DFT-r2SCAN run on BiIn2SbSe4 (P2/m), (001) in-plane biaxial strain of -0.8% finished: d_max from Bi to its first coordination shell = 2.971 Å, strain along the (001) plane normal = 0.997 %